{"formula": "bare monoclinic ZrO2(-111)", "case": "reaction ZnEt* → Zn* + Et* (further dissociation; following ZnEt2 → ZnEt* + Et*; the grafted Zn is bonded to one O of the surface), 1.33 nm² cell", "xc": "transition-state theory on RPBE//r²SCAN+rVV10", "remark": "not checked against measurements; the saddle may be that of another motion", "base-10 logarithm of the barrier-crossing rate constant in s⁻¹ at 100 °C": -21.5, "base-10 logarithm of the barrier-crossing rate constant in s⁻¹ at 200 °C": -14.4, "base-10 logarithm of the barrier-crossing rate constant in s⁻¹ at 300 °C": -9.8, "base-10 logarithm of the barrier-crossing rate constant in s⁻¹ at 400 °C": -6.6}
{"formula": "OH-terminated amorphous SiO2 (4.1 OH/nm²)", "case": "reaction O-H* + O-Mn(iPr-amd)* → (O)2Mn* + HiPr-amd (later ligand exchange; following O-H* + Mn(iPr-amd)2 → O-Mn(iPr-amd)* + HiPr-amd; the grafted Mn is bonded to one O and one OH of the surface; iPr-amd = N,N'-diisopropylacetamidinato), surface supercell of 1.45 nm²", "xc": "transition-state theory on HSE06-D3(BJ)//r²SCAN+rVV10", "remark": "r2SCAN+rVV10 missed its lab check on barriers; a second program differs on some of this step's energies; one patch of a glass that a learned potential made; the products lie above the transition state", "base-10 logarithm of the barrier-crossing rate constant in s⁻¹ at 100 °C": 11.7, "base-10 logarithm of the barrier-crossing rate constant in s⁻¹ at 200 °C": 11.9, "base-10 logarithm of the barrier-crossing rate constant in s⁻¹ at 300 °C": 12.0, "base-10 logarithm of the barrier-crossing rate constant in s⁻¹ at 400 °C": 12.1}
{"formula": "pristine Al(111) surface", "case": "reaction BH3 → BH2* + H* (dissociative adsorption), surface supercell of 1.10 nm²", "xc": "transition-state theory on rev-vdW-DF2//r²SCAN+rVV10", "remark": "r2SCAN+rVV10 missed its lab check on barriers", "log10 of the rate coefficient in s⁻¹ for crossing the barrier out of the adsorbed state at 100 °C": -1.1, "log10 of the rate coefficient in s⁻¹ for crossing the barrier out of the adsorbed state at 200 °C": 2.0, "log10 of the rate coefficient in s⁻¹ for crossing the barrier out of the adsorbed state at 300 °C": 4.0, "log10 of the rate coefficient in s⁻¹ for crossing the barrier out of the adsorbed state at 400 °C": 5.4}
{"formula": "a-Si3N4 surface model with 4.3 NH2 sites and 4.3 NH sites per nm²", "case": "etch step (*N)Si(OH)3 + H2O(g) → *NH + Si(OH)4(g) (H2O breaking the last Si-N back bond; once the site has reacted with 2 H2O), Si site with initial Si-O bond lengths of 1.62, 1.64 and 1.64 Å and Si-N of 1.75 Å, cleavage of the 1.75 Å bond, 1.16 nm² surface cell", "xc": "transition-state theory on HSE06-D3(BJ)//r²SCAN+rVV10 with a CCSD(T) cluster correction", "remark": "r2SCAN+rVV10 missed its lab check on barriers; its edge-sharing tetrahedra may be unusually reactive; one patch of a glass that a learned potential made; one site of one small amorphous model; the surface is metastable, as it has a lower form", "common logarithm of the rate coefficient in s⁻¹ for crossing the barrier from the adsorbed state at 25 °C": -18.3, "common logarithm of the rate coefficient in s⁻¹ for crossing the barrier from the adsorbed state at 250 °C": -5.2, "common logarithm of the rate coefficient in s⁻¹ for crossing the barrier from the adsorbed state at 600 °C": 1.7}